First-principles data

Within r²SCAN, intermetallic CaCu2Al3 [Cmcm, no. 63] is found to have a reflectance (450 nm) of 65 %, a reflectance (550 nm) of 61 %, a reflectance (633 nm) of 59 % and a reflectance (650 nm) of 59 %.
Within r2SCAN+rVV10, ordered YSb0.8As0.2 [I4/mmm, no. 139] is found to have a reflectance (450 nm) of 38 %, a reflectance (550 nm) of 38 %, a reflectance (633 nm) of 38 % and a reflectance (650 nm) of 39 %.